Within DFT-PBEsol, the (1 0 0) face of AcBr2I [Cmcm, orthorhombic] (9.6 Å thin film) is found to have a surface energy of 0.3 J/m2. Ba3LaY3O9 [R3, rhombohedral] was studied in DFT-PBEsol, where its volume equals 17 Å³/atom. Mo incorporated on the Zr sublattice (site 4 of 4) in ZrTiN2 [P4mm, tetragonal] (25% Mo doping) was studied in DFT (LDA), where its density of states within about 0.4 eV of the Fermi level equals 0.496 states/eV per atom. zirconium disulfide [R-3m, rhombohedral] was studied in vdW-DF3-opt1, where its hole mass (harmonic mean over directions) equals 0.711 m_e.